{"formula": "pair of bare Ru(0001) and, as its reference, amorphous SiO2 with 4.1 OH/nm²", "case": "initial uptake of (1,3-cyclohexadiene)(methylcyclopentadienyl)iridium with no inhibitor, precursor at 10 Pa", "xc": "transition-state theory on r²SCAN+rVV10 (no better than guessing on published processes)", "remark": "this method missed its lab check on sticking probabilities; first steps on ideal surfaces, not a film's selectivity; one patch of a glass that a learned potential made; the limits are for a further step that takes 1 s or no time; the slab has a lower form; this approach missed its lab check on selectivity; uptake on Ru(0001) may be too high", "minimum log10 ratio of the uptake rate on Ru(0001) to that on SiO2 at 150 °C": 4.3, "minimum log10 ratio of the uptake rate on Ru(0001) to that on SiO2 at 250 °C": 4.7, "minimum log10 ratio of the uptake rate on Ru(0001) to that on SiO2 at 350 °C": 4.9, "orders of magnitude by which uptake on Ru(0001) is faster than on SiO2 at 150 °C, upper limit": 6.3, "orders of magnitude by which uptake on Ru(0001) is faster than on SiO2 at 250 °C, upper limit": 8.7, "orders of magnitude by which uptake on Ru(0001) is faster than on SiO2 at 350 °C, upper limit": 10.4}